Formula  Space group  Functional  Result
Ta2CoNi5Al4  I4/mmm  r²SCAN  V/N 12.4 Å^3/atom
Tl2HgSe2  Pbam  PBEsol  S-wave velocity of the polycrystalline material 0.878 km s⁻¹; θD from elastic constants 95.45 K